* AlGa2N3 (space group P-3m1), on the lattice of AlSc2N3: r2SCAN meta-GGA elastic constant C33 419.6 GPa, elastic constant C44 76.79 GPa, Hill-averaged Poisson ratio 0.228, longitudinal wave speed c_L in a polycrystal 6.614 km/s, polycrystalline transverse sound velocity 3.926 km/s, Debye temperature from elastic constants 593.3 K